DFT results

CaNi4S8 (R-3m) was studied in DFT-PBEsol, where its electronic DOS in a window of about ±0.4 eV centered on the Fermi energy equals 0.713 states/eV per atom and its maximum zone-centre phonon frequency ω<sub>max</sub> of the modelled cell equals 356.2 cm^-1.
Within DFT-PBEsol, Ca<sub>3</sub>YLu<sub>2</sub>Ni<sub>6</sub> (Cmmm, no. 65) is found to have an E<sub>f</sub> of -0.2 eV per atom.
Within DFT-r2SCAN, Hf2CuB2 (Cmmm) is found to have a calculated VBM–CBM gap of 0.0 eV.
When MgSe (zincblende, F-43m) is measured, the band gap is 4.0 eV. rocksalt magnesium selenide was studied in PBE0, where its calculated minimum vertical band gap equals 4.187 eV.
ordered AuIn<sub>0.5</sub>Al<sub>0.5</sub>SSe (P1, no. 1) was studied in DFT-PBEsol, where its bulk modulus B<sub>0</sub> equals 34 GPa.
NbMo<sub>3</sub>CN<sub>3</sub> (P3m1, no. 156) was studied in OFR2, where its electronic DOS in a window of about ±0.2 eV centered on the Fermi energy equals 0.324 states/eV per atom.
Within BEEF-vdW, Ba<sub>2</sub>Ag<sub>5</sub>BiSe<sub>6</sub> (C2/m, no. 12) is found to have a hole eff. mass (directional harmonic avg.) of 0.866 m₀.
Hf<sub>2</sub>CN<sub>4</sub> (P-3m1, no. 164) was studied in PET-OMAD-S (machine-learned potential), where its wavenumber of the lowest-lying optical phonon at the Brillouin zone centre (negative if imaginary) equals 116.7 cm^-1.
V<sub>2</sub>PdAsS<sub>4</sub> (P-3m1, no. 164) was studied in DFT-PBEsol, where its wavenumber of the lowest-lying optical phonon at the Brillouin zone centre (negative if imaginary) equals 39.23 cm^-1.
ordered Ti<sub>0.5</sub>Hf<sub>0.5</sub> (P4/mmm, no. 123) was studied in DFT-PBEsol, where its electronic DOS in a window of about ±0.2 eV centered on the Fermi energy equals 1.835 states/eV per atom and its ⟨v<sub>F</sub>⟩ equals 3.219 10⁵ m/s.
LuSc<sub>2</sub>AlN<sub>4</sub> (R3m, no. 160) was studied in PET-OMAD-S (machine-learned potential), where its E<sub>f</sub> equals -1.7 eV per atom.
Within PBEsol+D3, RbLiTeF<sub>6</sub> (P312, no. 149) is found to have a polycrystalline shear modulus in the Voigt-Reuss-Hill approximation of 8.16 GPa, an E<sub>VRH</sub> of 22.56 GPa, an elastic stiffness coefficient c<sub>11</sub> of 45.41 GPa, an elastic stiffness coefficient c<sub>12</sub> of 32.47 GPa and an elastic stiffness coefficient c<sub>13</sub> of 24.83 GPa.